Calculated properties

| compound | space group | method | E_f [eV atom⁻¹] |
|---|---|---|---|
| Ba5SrS5O | Cm | SevenNet-0 (machine-learned potential) | -2.16 |